{"formula": "gaseous AuMe(PF3)", "case": "name: methyl(trifluorophosphine)gold", "xc": "binary-encounter-Bethe (BEB) theory on G0W0 levels//ωB97X-D3(BJ)", "remark": "not checked against measurements", "peak total electron-impact ionization cross section [Å²]": 15.6, "electron energy at the peak of the ionization cross section [eV]": 87}
{"formula": "gaseous AlMe(AsH3)", "case": "name: (arsine)(methyl)aluminium", "xc": "binary-encounter-Bethe (BEB) theory on G0W0 levels//ωB97X-D3(BJ)", "remark": "this method missed its lab check", "peak total electron-impact ionization cross section [Å²]": 13.3}
{"formula": "gaseous i-C3F7", "case": "name: heptafluoroisopropyl radical", "xc": "binary-encounter-Bethe (BEB) theory on G0W0 levels//ωB97X-D3(BJ)", "remark": "this method missed its lab check", "peak total electron-impact ionization cross section [Å²]": 12.3}
{"formula": "gaseous SnCl4(SMe2)", "case": "name: tetrachloro(dimethyl sulfide)tin", "xc": "binary-encounter-Bethe (BEB) theory on G0W0 levels//ωB97X-D3(BJ)", "remark": "this method missed its lab check", "peak total electron-impact ionization cross section [Å²]": 27.2}